{"formula": "magnesium carbodiimide (MgCN2)", "sg": "P63/mmc, #194", "case": "600 K", "xc": "r2SCAN", "percent of heat-carrying phonon scattering due to four-phonon processes": 24, "wave-like tunneling share of κ_L in percent": 6}
{"formula": "Ba3La2C5O15F2", "sg": "C2/m, #12", "case": "300 K", "xc": "r2SCAN", "percent of heat-carrying phonon scattering due to four-phonon processes": 12}